r²SCAN+U gives γ-manganese dioxide (C2/m, no. 12) a lowest optical vibration at Γ in either order of 100 cm⁻¹ and a spin-phonon shift at Γ of 38 cm⁻¹.
r²SCAN+U gives tetragonal MgCrMoO$_4$ (P-4m2, no. 115) a lowest optical vibration at Γ in either order of 115 cm⁻¹ and a spin-phonon shift at Γ of 52 cm⁻¹.
r²SCAN+U gives layered perovskite potassium tetrafluoronickelate a lowest optical vibration at Γ in either order of 111 cm⁻¹ and a spin-phonon shift at Γ of 10 cm⁻¹.
r²SCAN+U predicts that pyrophanite (manganese(II) titanate) has a lowest optical vibration at Γ in either order of 164 cm⁻¹ and a spin-phonon shift at Γ of 14 cm⁻¹.
r²SCAN+U gives BeCr2O4 (Pnma) a lowest optical vibration at Γ in either order of 150 cm⁻¹ and a spin-phonon shift at Γ of 38 cm⁻¹.
r²SCAN+U predicts that orthorhombic ZnCrMoO$_4$ (Imma, no. 74) has a lowest optical vibration at Γ in either order of 134 cm⁻¹ and a spin-phonon shift at Γ of 69 cm⁻¹.
r²SCAN+U gives B1 manganese monoxide a lowest optical vibration at Γ in either order of 256 cm⁻¹ and a spin-phonon shift at Γ of 17 cm⁻¹.